DFT results

Compound, Space group, System, Functional, Remark, Result
phosphorus-doped germanium (Fd-3m) with a substitutional dopant concentration of 3.4×10²⁰ cm⁻³ (0.781 at.%), -, "periodic array of neutral dopants, at the undoped r2SCAN lattice, no spin-orbit coupling, conduction band edge taken at L", LAK on r2SCAN geometries, not checked against measurements, "Bloch spectral weight of the unfolded band at the Fermi level EF 63 %; proportion of the band's wavefunction weight on P sites at E = EF 6.3 %; site-projected band weight at the Fermi surface (replaced atom, before doping) 0.8 %"
monoclinic (P21/c) ZrO2 with Si on 3.12% of the cation sites, -, "stress-free, one quasi-random Zr31SiO64 cell", DFT-LDA, -, "mean static relative permittivity at constant strain 19.9; ε_min^S (static, smallest principal value) 16.6; intermediate principal static dielectric constant (strain-clamped) 20.2; greatest principal value of the static relative permittivity tensor at zero strain change 22.8"
film of HfO2 on SiO2-covered Si(001), -, "Si dangling bond (backed by two Si and one O) (charge 0; spin moment 1 μB; 0.5 Å into the Si from the Si/SiO2 interface at the channel's lower face; nearest its centre are Si at 0.0 Å, O at 1.6 Å and Si at 2.3 Å) in a stack", PBEsol on HSE06 geometries, atoms' shifts narrowly missed their lab check; one small model of the interface, "defect-induced Si 2p BE shift in the initial-state approximation (one atom, 3.8 Å from the defect center) 0.01 eV; initial-state ΔBE(Si 2p) due to the defect (avg. of 2 atoms, 3.9 Å from defect center) 0.00 eV; defect-induced Si 2p BE shift in the initial-state approximation (one atom, 4.1 Å from the defect center) 0.00 eV; initial-state ΔBE(O 1s) due to the defect (avg. of 3 atoms, 4.2 Å from defect center) 0.00 eV; defect-induced Si 2p BE shift in the initial-state approximation (one atom, 4.2 Å from the defect center) 0.01 eV; initial-state ΔBE(Si 2p) due to the defect (avg. of 2 atoms, 4.3 Å from defect center) 0.01 eV"
"Mo(110), with half a layer of O in threefold hollows (2×1)", -, "reaction H2O → OH* + H* (dissociative adsorption), 1.12 nm² cell", transition-state theory on r2SCAN+rVV10, this method missed its lab check on barriers, "log10[k(100 °C)/s⁻¹], starting from the adsorbed state 9.4; log10[k(200 °C)/s⁻¹], starting from the adsorbed state 9.9; log10[k(300 °C)/s⁻¹], starting from the adsorbed state 10.3; log10[k(400 °C)/s⁻¹], starting from the adsorbed state 10.6"
rutile SnO2, P42/mnm, interstitial Fe, r2SCAN with HSE06 band edges, a lower state may be missing; a further charge may be stable, highest thermodynamically stable charge state 4 e; minimum stable charge state 1 e
a-Si3N4 with 4.3 NH2/nm² and 4.3 NH/nm², -, "reaction N-H* + Hf(NMe2)4 → N-Hf(NMe2)3* + HNMe2 (Hf(NMe2)4 = tetrakis(dimethylamido)hafnium), 1.16 nm² cell, gas at 10 Pa", transition-state theory on ωB97M-V//r2SCAN+rVV10, r2SCAN+rVV10 missed its lab check on sticking probabilities; crowded by its periodic images; includes a surface proton's move; its edge-sharing tetrahedra may be unusually reactive; one patch of a glass that a learned potential made; the slab has a lower form, "lg(k_rev/s⁻¹), T = 250 °C 12.5"
"Si0.5Ge0.5(100)-(2×1), with one H on each dimer atom", -, "N atom (in C9H24HfN3; bonded to 2 C and Hf; one of 3 alike) of the adsorbed product of the step Si-H* + Hf(NEtMe)4 → Si-Hf(NEtMe)3* + HNEtMe, coverage 0.82 per nm²", PBEsol ΔSCF on r2SCAN+rVV10 geometries, "its lab check passed, but had no case like this; one random arrangement of the alloy; the product may have lower forms", "N 1s BE (vs. E_vac of the adsorbate-free surface, one-point calibration to experiment) 402.87 eV"
dissociative ionization of gaseous BBr2(SH) by electron impact to give BBr2 + SH⁺ + 2 e⁻, -, -, r2SCAN-D4//ωB97X-D3(BJ), not checked against measurements, thermochemical reaction threshold ΔE(0 K) 14.63 eV
SOF3 → SOF2 + F (gas phase), -, -, ωB97M-V//ωB97X-D3(BJ), not checked against measurements, BDE at 0 K 0.93 eV
the product complex of the gas-phase abstraction NbF5 + H → NbF4 + HF, -, doublet, ωB97X-D3(BJ), -, Nb–F distance (bond broken in the reaction) 2.40 angstrom; MBO of the Nb–F bond that breaks in the reaction 0.20; H–F distance (bond formed in the reaction) 0.94 angstrom; H-F Mayer bond order (bond formed by the reaction) 0.90
LiNbO3, R3c, "LiNbO3-type structure, in tension along [10-11], other stresses relaxed", r²SCAN, -, d(Li–O) of the most stretched bond at tensile strain ε = 0% 2.049 angstrom; d(Li–O) of the most stretched bond at tensile strain ε = 1% 2.068 angstrom; d(Li–O) of the most stretched bond at tensile strain ε = 2.5% 2.108 angstrom; d(Li–O) of the most stretched bond at tensile strain ε = 5% 2.174 angstrom; d(Li–O) of the most stretched bond at tensile strain ε = 7.5% 2.313 angstrom; d(Li–O) of the most stretched bond at tensile strain ε = 8.1% 2.378 angstrom
amorphous In-Ga-Zn oxide (In:Ga:Zn = 3:1:2), -, "Ga atom (bonded to 4 O; 3.74 Å from the defect) at an O vacancy (charge +2; the missing O was bonded to 1 In and 3 Zn; nearest metals Zn at 2.2 Å, In at 2.3 Å, Zn at 2.5 Å, Zn at 2.5 Å and Zn at 3.4 Å)", r²SCAN, "not checked against measurements; a learned potential made the glass; without the cell's charged background, about 0.2 eV higher per unit of positive charge; with the core hole its sign may differ", "initial-state Ga 1s core-level shift (CLS) from the mean Ga binding energy in the defect-free film 0.39 eV; Ga 1s BE shift (initial state only, same atom, defective minus pristine) 0.44 eV"
heavily niobium-doped In2O3 (Ia-3) with 6.25% indium-site substitution (1.9×10²¹ cm⁻³), -, "periodic array of neutral dopants, site beside 6 O, at the undoped r2SCAN lattice, site symmetry 2, no spin-orbit coupling", LAK on r2SCAN geometries, "not checked against measurements; another form is close in energy, and other methods may prefer it", mean energy of the minority-spin Nb d level in the conduction band (above the valence band edge) 5.27 eV; bottom of the minority-spin Nb d level in the conduction band (above the valence band edge) 4.47 eV; top of the minority-spin Nb d level in the conduction band (above the valence band edge) 6.29 eV; electron filling of the minority-spin niobium d level within the conduction band 0.0 %; share on Nb of the minority-spin Nb d level in the conduction band 53 %
amorphous Al2O3 with 7.2 OH per nm², -, "H2O adsorbed on a full inhibitor layer of acetylacetone (enol) (bound by Hacac + OH* → C5H7O2* + H2O; 3.6 per nm²), 1.11 nm² cell", r2SCAN+rVV10, one patch of a glass that a learned potential made; the slab has a lower form, d_min(O_molecule–H_surface) 1.71 angstrom; d_min(H_molecule–O_surface) 1.73 angstrom; net Bader charge of the adsorbed molecule 0.00 e
amorphous HfO2 with 6.7 OH/nm², -, "reaction O-H* + HfCp(NMe2)3 → O-Hf(C5H5)(NMe2)2* + HNMe2 (HfCp(NMe2)3 = (cyclopentadienyl)tris(dimethylamido)hafnium) at a full inhibitor layer of trichloro(propyl)silane (bound by Si(nPr)Cl3 + H* → SiC3H7Cl2* + HCl; 2.5 per nm²), 1.19 nm² cell, gas at 10 Pa", transition-state theory on ωB97M-V//r2SCAN+rVV10, not checked against measurements; a higher saddle may lie on the way; a spectator ligand has slipped on or left its metal; an unconfirmed saddle; one patch of a glass that a learned potential made; with estimated vibrations, "activation energy for reaction out of the adsorbed state from the Arrhenius equation at 250 °C 2.68 eV; log10 of the forward rate constant from the adsorbed state (s⁻¹) at 250 °C -17.7; lg(k_rev/s⁻¹), T = 250 °C 7.3; log10 of the probability of reaction per gas-surface collision at 250 °C -28.9"
tungsten, "Im-3m, no. 229", substitutional Pd on the W site at the maximum of the generalized stacking fault energy (GSFE) curve for 1/2[11-1] slip on the (112) plane, RPBE on r2SCAN geometries, not checked against measurements, "ΔE_seg (site adjacent to the fault plane, nearest position, negative = segregation favored) -1.215 eV"
the reaction HCOOH* → COOH* + H* on Ru(0001) precovered with 1.3 (EtCp) per nm², -, 1.59 nm² cell, harmonic transition-state theory on RPBE//rev-vdW-DF2, any barrier to entering the layer is left out, "base-10 logarithm of the reaction probability per incident gas molecule at 300 °C, if not blocked by the layer -8.0"
gas-phase dissociative electron attachment e⁻ + TaCl4(NMe2) → TaCl3(NMe2)⁻ + Cl, -, -, r2SCAN-D4//ωB97X-D3(BJ), not checked against measurements; a ground state's spin is unsure, thermochemical reaction threshold ΔE(0 K) 2.90 eV
gaseous CFCl2I⁻, -, "doublet, anion of: dichlorofluoroiodomethane", ωB97X-D3(BJ), -, distance between C and F 1.351 angstrom; C–Cl distance (center to ligand) 1.777 angstrom; distance between C and I 2.777 angstrom; Cl–C–Cl valence angle 110 °; bond angle ∠(Cl–C–F) 108 °; bond angle ∠(Cl–C–I) 112 °
an extra Ca atom in amorphous SiOₓ with x = 1.5, -, "charge 0, mean over cells' lowest sites", r²SCAN, not checked against measurements; the glass is a bond-switching model; charge or spin leaves the guest in some cells; the glass settled further in some cells, formation energy in the Ca-rich limit (bulk Ca reference) -0.24 eV; incorporation energy relative to an isolated Ca atom -2.35 eV
"Cu(110) surface carrying 1.4 adsorbed hydrogen atoms per nm², with no termination before adsorption", -, "reaction 1/2 H2(g) → H(surface), 0.72 nm² cell", rev-vdW-DF2//r2SCAN+rVV10, r2SCAN+rVV10 missed its lab check, mean reaction energy between zero coverage and this coverage -0.13 eV
In2S3 monolayer (α-In2Se3 prototype), -, "at +4% biaxial strain, in a form with sixfold metals and the middle anion moved towards a lower metal, on the polar form's lattice", DFT-LDA, not checked against measurements, relative energy with respect to the polar structure 60.05 meV per 5-atom cell
indium arsenide, -, "P(As), neutral", GGA-PBEsol, -, P–In distance to the 4 nearest In neighbors 2.59 angstrom
MnP-type rhodium silicide, -, "r2SCAN structure, axes b < a < c", HSE, -, areal ballistic conductance for transport normal to the (111) plane 0.271 ×10¹⁵ S/m²
one excess Al atom in hydrogenated a-SiCN at 39 at.% H, -, "charge 0, mean over cells' lowest sites", HSE06 on r2SCAN geometries, not checked against measurements; the glass is a bond-switching model; charge or spin leaves the guest in some cells, incorporation energy relative to an isolated Al atom -2.53 eV
an adlayer of SiH3 on Si-terminated tetragonal MoSi2(112), -, 1.24 nm² cell, rev-vdW-DF2, -, electron work function at a surface coverage of 0.8 nm⁻² 4.63 eV; average Bader charge per adsorbate at a coverage of 0.8 nm⁻² 0.05 e; electron work function at a surface coverage of 2.4 nm⁻² 4.75 eV; average Bader charge per adsorbate at a coverage of 2.4 nm⁻² 0.05 e; electron work function at a surface coverage of 3.2 nm⁻² 4.81 eV; average Bader charge per adsorbate at a coverage of 3.2 nm⁻² 0.06 e
(111)-oriented silicon in which every top surface atom carries one H atom, -, "etch step (*Si)GeBr3 + HF(g) + H2O(g) → *SiH + GeBr3F(g) + H2O(g) (HF breaking the last Ge-Si back bond, with H2O as the proton's relay), 1.15 nm² cell", HSE06-D3(BJ)//r2SCAN+rVV10, not checked against measurements, energy change on co-adsorbing the two unreacted molecules (negative means bound) -0.79 eV; reaction energy from separated reactants to separated products 0.72 eV; ΔE (separated reactants → adsorbed products) 0.05 eV; ΔE for desorbing both volatile reaction products 0.66 eV
the gas-phase reaction Mo(cyclo[CH2CHCHCHCHCHCH])(CO)2 + Si(OH)2(OSiH3)2 → MoH(cyclo[CH2CHCHCHCHCHCH])(OSi(OH)(OSiH3)2)(CO)2, -, second reactant: a molecular model of a geminal silanol; surface modeled: silica, transition-state theory with Eckart tunneling on r2SCAN-D4//ωB97X-D3(BJ), "not checked against measurements; overstated, as the saddle lies below the reactants", log10 k_HPL at 100 °C (k in cm³/molecule/s) -13.5; log10 k_HPL at 200 °C (k in cm³/molecule/s) -14.3; log10 k_HPL at 300 °C (k in cm³/molecule/s) -14.7; log10 k_HPL at 400 °C (k in cm³/molecule/s) -15.0
amorphous InGaZnO4 generated with a cooling rate of 270 K/ps, -, "O atom (bonded to 2 In and 1 Ga; 3.47 Å from the defect) at an O vacancy holding one H (charge -1; as H on metal; the missing O was bonded to 2 In and 2 Zn; nearest metals Zn at 1.9 Å, In at 2.0 Å, In at 2.5 Å, Zn at 2.8 Å and In at 3.5 Å)", HSE06 on r2SCAN geometries, "such values missed their lab check; a learned potential made the glass; metals trap two of the electrons, and in HSE06 such forms are almost never as stable as charge +1; includes a lasting rearrangement of the glass", NQCC C_Q for ¹⁷O 5.92 MHz
iridium, "Fm-3m, no. 225", "step-edge kink (close-packed B step with triangular microfacets) on the (111) facet, unreconstructed, from the vicinal (13 15 7) surface with kinks 9.5 Å apart and terraces 7.8 Å wide, mean over the Ir atoms with 7 neighbours within 3.25 Å", GGA-PBEsol, -, outward relaxation perpendicular to the vicinal surface relative to the bulk-terminated position -0.15 angstrom; mean bond strain with respect to the bulk crystal -2.5 %; centroid of the occupied d-projected DOS with respect to EF -2.97 eV
silver, "Fm-3m, no. 225", "F at a vacancy trap site, F next to 12 Ag, including the vacancy's formation, F taken from HF with release of H2", r²SCAN, not checked against measurements, solution energy E_sol excluding zero-point energy 1.10 eV
adlayer of RuCp on Al-terminated RuAl(100), -, 1.07 nm² cell, r2SCAN+rVV10//rev-vdW-DF2, not checked against measurements, "E_form per adsorbate (mean, 0.9 nm⁻², reference states Ru(s), CH4(g), H2(g)) 5.60 eV; E_form per adsorbate (mean, 1.9 nm⁻², reference states Ru(s), CH4(g), H2(g)) 5.52 eV; E_form per adsorbate (mean, 2.8 nm⁻², reference states Ru(s), CH4(g), H2(g)) 5.52 eV; E_form per adsorbate (mean, 3.7 nm⁻², reference states Ru(s), CH4(g), H2(g)) 5.73 eV"